First-principles data

At the binary-encounter-Bethe (BEB) theory on Hartree-Fock orbitals with an ωB97M-V threshold level, gaseous CF3I (name: trifluoroiodomethane) (remark: not checked against measurements) shows a total electron-impact ionization cross section at 100 eV of 8.59 Å², a total electron-impact ionization cross section at 200 eV of 7.23 Å², a total electron-impact ionization cross section at 500 eV of 4.50 Å² and a total electron-impact ionization cross section at 1000 eV of 2.81 Å².